Relaxed structures from a DFT study of these cases:
- the etch step (*Ge)(*GeF)2GeF + F(g) → (*Ge)(*GeF)GeF2 + *GeF• (F• breaking the Ge-Ge chain bond) on Ge(110), with one F on each top Ge atom
- the etch step F(g) → F (on its neighbour Ge), with the surface's Ge-Ge parted (the first reaction of F• near the Ge-Ge chain bond of (*Ge)(*GeF)2GeF) on Ge(110), with one F on each top Ge atom

They can include metastable forms and reference structures, such as a clean host or a free molecule. Learned potentials proposed many of the starting structures, and made any amorphous part.

A slab (F13Ge60H12, net moment 1 μB), relaxed in r2SCAN+rVV10 with the first 24 atoms held:
85
Lattice="11.9997 0 0 0 11.3135 0 0 0 25" pbc="T T F"
H 2 0.518 6
H 6 0.518 6
H 10 0.518 6
H 0 3.724 6
H 4 3.724 6
H 8 3.724 6
H 2 6.175 6
H 6 6.175 6
H 10 6.175 6
H 0 9.381 6
H 4 9.381 6
H 8 9.381 6
Ge 2 1.414 7.253
Ge 6 1.414 7.253
Ge 10 1.414 7.253
Ge 0 2.828 7.253
Ge 4 2.828 7.253
Ge 8 2.828 7.253
Ge 2 7.071 7.253
Ge 6 7.071 7.253
Ge 10 7.071 7.253
Ge 0 8.485 7.253
Ge 4 8.485 7.253
Ge 8 8.485 7.253
Ge 2.002 0.004 9.241
Ge 5.997 -0.001 9.239
Ge 0.005 4.239 9.233
Ge 4 4.236 9.237
Ge 7.999 4.249 9.229
Ge 2.004 5.653 9.227
Ge 5.994 5.656 9.229
Ge 10.007 5.653 9.233
Ge 0.003 9.905 9.23
Ge 3.996 9.898 9.249
Ge 7.998 9.906 9.221
Ge 9.999 11.31 9.226
Ge 6.008 1.41 11.239
Ge 9.997 1.41 11.213
Ge 4.002 2.814 11.228
Ge 8.003 2.833 11.216
Ge 11.996 2.816 11.22
Ge 2 7.073 11.211
Ge 5.984 7.091 11.203
Ge 10.007 7.083 11.214
Ge 0.011 8.497 11.226
Ge 8 8.476 11.193
Ge 2.002 1.402 11.25
Ge 3.988 8.506 11.27
Ge 11.964 4.232 13.207
Ge 4.003 4.252 13.201
Ge 7.989 4.283 13.181
Ge 1.974 5.627 13.177
Ge 5.989 5.682 13.187
Ge 9.998 5.694 13.228
Ge 0.025 9.905 13.233
Ge 8.027 9.871 13.187
Ge 6.046 11.289 13.225
Ge 10.012 11.299 13.198
Ge 2.027 0.019 13.279
Ge 4.013 9.887 13.323
Ge 9.946 1.394 15.192
Ge 7.95 2.824 15.16
Ge 11.945 2.817 15.206
Ge 1.961 7.017 15.17
Ge 5.996 7.065 15.205
Ge 9.985 7.116 15.238
Ge 0.008 8.458 15.212
Ge 7.971 8.469 15.187
Ge 1.997 1.482 15.271
Ge 4.01 2.918 15.257
Ge 3.957 8.375 15.302
Ge 5.759 1.177 15.375
F 4.562 11.287 15.9
F 10 0.312 16.541
F 7.995 3.857 16.543
F 1.88 5.915 16.508
F 6.108 5.968 16.543
F 7.873 9.591 16.509
F 11.859 3.877 16.573
F 4.015 4.043 16.57
F 9.967 6.045 16.599
F 0.066 9.512 16.586
F 1.886 0.463 16.663
F 6.814 0.952 16.749
F 3.808 9.063 16.88

A slab (F13Ge60H12, net moment 1 μB), relaxed in r2SCAN+rVV10 with the first 24 atoms held:
85
Lattice="11.9997 0 0 0 11.3135 0 0 0 22.5" pbc="T T F"
H 2 0.518 6
H 6 0.518 6
H 10 0.518 6
H 0 3.724 6
H 4 3.724 6
H 8 3.724 6
H 2 6.175 6
H 6 6.175 6
H 10 6.175 6
H 0 9.381 6
H 4 9.381 6
H 8 9.381 6
Ge 2 1.414 7.253
Ge 6 1.414 7.253
Ge 10 1.414 7.253
Ge 0 2.828 7.253
Ge 4 2.828 7.253
Ge 8 2.828 7.253
Ge 2 7.071 7.253
Ge 6 7.071 7.253
Ge 10 7.071 7.253
Ge 0 8.485 7.253
Ge 4 8.485 7.253
Ge 8 8.485 7.253
Ge 2.008 0.009 9.228
Ge 6.008 0.014 9.238
Ge 3.998 4.239 9.244
Ge 11.986 4.228 9.226
Ge 1.978 5.63 9.22
Ge 6.01 5.641 9.226
Ge 9.991 5.643 9.218
Ge 0.01 9.921 9.228
Ge 4.005 9.912 9.212
Ge 8.005 9.913 9.23
Ge 10.002 0.019 9.258
Ge 7.996 4.213 9.269
Ge 3.964 8.407 11.121
Ge 1.996 1.413 11.227
Ge 0.002 2.832 11.228
Ge 4.005 2.82 11.245
Ge 1.97 7.033 11.208
Ge 6.01 7.069 11.201
Ge 10.032 7.117 11.155
Ge 0.013 8.526 11.227
Ge 8.011 8.489 11.211
Ge 5.998 1.4 11.257
Ge 9.99 1.428 11.277
Ge 7.998 2.851 11.329
Ge 10.09 5.74 13.134
Ge 3.874 9.75 13.11
Ge 5.86 11.095 13.099
Ge 4.067 4.246 13.245
Ge 0.047 4.266 13.206
Ge 2.057 5.667 13.247
Ge 6.053 5.689 13.214
Ge 7.986 9.895 13.213
Ge 1.97 11.289 13.209
Ge 9.937 0.068 13.321
Ge 8.105 4.36 13.302
Ge 11.933 9.923 13.258
F 7.274 1.919 14.304
Ge 5.815 1.163 15.085
Ge 2.014 1.436 15.178
Ge 0.015 2.814 15.173
Ge 6.033 7.118 15.199
Ge 10.034 7.098 15.156
Ge 4.019 8.473 15.182
Ge 8.04 8.47 15.197
Ge 4.019 2.816 15.258
Ge 2.021 7.1 15.258
Ge 0.02 8.479 15.254
Ge 9.952 1.525 15.365
Ge 8.386 3.508 15.689
F 6.567 0.433 16.443
F 6.794 3.198 16.409
F 4.141 9.766 16.354
F 0.102 3.914 16.526
F 9.912 5.924 16.458
F 1.985 0.4 16.573
F 2.036 6.04 16.63
F 6.094 6.022 16.552
F 0.029 9.516 16.642
F 8.132 9.472 16.61
F 10.146 0.433 16.698
F 4.007 3.819 16.662

A slab (F13Ge60H12, net moment 1 μB), relaxed in r2SCAN+rVV10 with the first 24 atoms held:
85
Lattice="11.9997 0 0 0 11.3135 0 0 0 22.5" pbc="T T F"
H 2 0.518 6
H 6 0.518 6
H 10 0.518 6
H 0 3.724 6
H 4 3.724 6
H 8 3.724 6
H 2 6.175 6
H 6 6.175 6
H 10 6.175 6
H 0 9.381 6
H 4 9.381 6
H 8 9.381 6
Ge 2 1.414 7.253
Ge 6 1.414 7.253
Ge 10 1.414 7.253
Ge 0 2.828 7.253
Ge 4 2.828 7.253
Ge 8 2.828 7.253
Ge 2 7.071 7.253
Ge 6 7.071 7.253
Ge 10 7.071 7.253
Ge 0 8.485 7.253
Ge 4 8.485 7.253
Ge 8 8.485 7.253
Ge 2.002 0.004 9.241
Ge 5.996 -0.001 9.239
Ge 0.005 4.239 9.234
Ge 4 4.236 9.237
Ge 7.999 4.249 9.228
Ge 2.004 5.653 9.227
Ge 5.993 5.655 9.228
Ge 10.007 5.653 9.233
Ge 0.003 9.905 9.229
Ge 3.995 9.898 9.25
Ge 7.998 9.906 9.221
Ge 9.999 11.31 9.226
Ge 6.008 1.41 11.24
Ge 9.997 1.41 11.213
Ge 4.002 2.814 11.229
Ge 8.003 2.832 11.215
Ge 11.995 2.816 11.221
Ge 2 7.073 11.211
Ge 5.983 7.092 11.201
Ge 10.006 7.083 11.215
Ge 0.01 8.497 11.225
Ge 7.999 8.476 11.193
Ge 2.002 1.403 11.251
Ge 3.988 8.507 11.27
Ge 11.963 4.233 13.208
Ge 4.002 4.253 13.201
Ge 7.989 4.283 13.18
Ge 1.973 5.628 13.178
Ge 5.988 5.681 13.184
Ge 9.997 5.694 13.231
Ge 0.025 9.906 13.23
Ge 8.027 9.869 13.187
Ge 6.046 11.29 13.228
Ge 10.011 11.297 13.197
Ge 2.027 0.019 13.279
Ge 4.014 9.887 13.324
Ge 9.944 1.393 15.19
Ge 7.951 2.828 15.16
Ge 11.943 2.815 15.206
Ge 1.959 7.019 15.171
Ge 5.996 7.061 15.202
Ge 9.986 7.119 15.241
Ge 0.008 8.462 15.209
Ge 7.969 8.468 15.189
Ge 1.995 1.482 15.271
Ge 4.007 2.919 15.257
Ge 3.958 8.373 15.303
Ge 5.756 1.177 15.378
F 4.554 11.288 15.897
F 9.994 0.311 16.539
F 8.02 3.867 16.539
F 1.873 5.918 16.51
F 6.106 5.959 16.536
F 7.864 9.592 16.509
F 11.856 3.874 16.574
F 4.006 4.043 16.571
F 9.978 6.057 16.609
F 0.067 9.518 16.581
F 1.884 0.466 16.665
F 6.803 0.951 16.757
F 3.816 9.061 16.881
